Calculated properties

Task: estimate the DFT (r2SCAN) result for an iron-on-zinc substitution (Fe_Zn) in cubic MgZn7Se8 (F-43m) (an ordered alloy, on the 24g site with 4 Se neighbours at a mean 2.46 Å).
Answer: Q_Bader(Fe), q = +1 1.14 e and Q_Bader(Fe), q = 0 0.98 e